Simulation summary

1. gaseous CrH(O)2Cl: ωB97X-D3(BJ) (remark: a species has a lower, rearranged form) dipole moment 0.98 D
2. neutral O atom interacting with a neutral Te atom in vacuum, lowest-energy state found, μ > 0 for Te(δ+) polarity: scalar-relativistic r2SCAN dipole moment (1.1 Å apart) -0.70 D, dipole moment (1.2 Å apart) 0.06 D, dipole moment (1.3 Å apart) 0.69 D, dipole moment (1.4 Å apart) 1.25 D, dipole moment (1.5 Å apart) 1.73 D, dipole moment (1.6 Å apart) 2.13 D
3. neutral Na atom interacting with a neutral P atom in vacuum, lowest-energy state found, μ > 0 for P(δ+) polarity: scalar-relativistic r2SCAN dipole moment (0.8 Å apart) -4.59 D, dipole moment (0.9 Å apart) -4.95 D, dipole moment (1 Å apart) -5.17 D, dipole moment (1.1 Å apart) -5.28 D, dipole moment (1.2 Å apart) -5.32 D, dipole moment (1.3 Å apart) -5.31 D
4. gaseous SiH3(OMe): PBE0-D3(BJ) dipole moment 1.08 D, HOMO energy -8.21 eV, calculated HOMO-LUMO gap 8.01 eV, zero-point energy 175.9 kJ/mol, standard entropy at 298 K 297 J/(mol K), harmonic wavenumber of the strongest infrared band 2197 cm-1
5. neutral Li atom interacting with a neutral Cu atom in vacuum, lowest-energy state found, μ > 0 for Cu(δ+) polarity: scalar-relativistic r2SCAN dipole moment (0.7 Å apart) -5.40 D, dipole moment (0.8 Å apart) -5.09 D, dipole moment (0.9 Å apart) -4.48 D, dipole moment (1 Å apart) -4.01 D, dipole moment (1.1 Å apart) -3.73 D, dipole moment (1.2 Å apart) -3.60 D
6. neutral Tc atom interacting with a neutral Hg atom in vacuum, lowest-energy state found, μ > 0 for Hg(δ+) polarity: scalar-relativistic r2SCAN dipole moment (2.6 Å apart) -0.17 D
7. gaseous Ti(NMe2)2(OiPr)2: PBE0-D3(BJ) dipole moment 0.43 D, HOMO energy -5.83 eV, calculated HOMO-LUMO gap 5.31 eV, zero-point energy 943.9 kJ/mol, standard entropy at 298 K 657 J/(mol K), harmonic wavenumber of the strongest infrared band 2966 cm-1
8. gaseous NEt, name: ethylnitrene: ωB97M-V without VV10//ωB97X-D3(BJ) dipole moment 2.26 D
9. gaseous [SnCl2]2: PBE0-D3(BJ) dipole moment 2.01 D, HOMO energy -7.76 eV, calculated HOMO-LUMO gap 5.39 eV, zero-point energy 12.4 kJ/mol, standard entropy at 298 K 444 J/(mol K), harmonic wavenumber of the strongest infrared band 222 cm-1
10. gaseous SiCl3(O2CH): PBE0-D3(BJ) dipole moment 1.60 D, HOMO energy -8.99 eV, calculated HOMO-LUMO gap 8.02 eV, zero-point energy 79.1 kJ/mol, standard entropy at 298 K 389 J/(mol K), harmonic wavenumber of the strongest infrared band 1183 cm-1
11. an isolated pair of neutral Ne and Ge atoms, lowest electronic state found, positive if the Ge end is positive: scalar-relativistic r2SCAN dipole moment (0.15 Å apart) -6.27 D, dipole moment (0.2 Å apart) -5.79 D, dipole moment (0.25 Å apart) -4.03 D, dipole moment (0.3 Å apart) -2.86 D, dipole moment (0.35 Å apart) -1.82 D, dipole moment (0.4 Å apart) -0.32 D
12. gaseous Ni(CO)(PH3), name: carbonyl(phosphine)nickel: ωB97M-V without VV10//ωB97X-D3(BJ) dipole moment 3.73 D